compound & space group & case & method & Y d character at the valence band maximum of the free-standing monolayer [%] & relative Cl-s weight at the conduction band edge of the isolated layer [%] & Cl p-orbital character of the CBM in the freestanding monolayer [%] & relative O-s weight at the conduction band edge of the isolated layer [%] & O p-orbital character of the CBM in the freestanding monolayer [%] & relative Y-s weight at the conduction band edge of the isolated layer [%] \\
\hline
rhombohedral YOCl & No. 166 & orbitals: Cl O Y & r2SCAN+D4 & 2 & 0.0 & 4 & 0.0 & 10 & 0.0 \\